According to r²SCAN, Na3MnRh2Se6 [C2/m] has a calculated band gap in the semiconducting spin channel of 1.17 eV.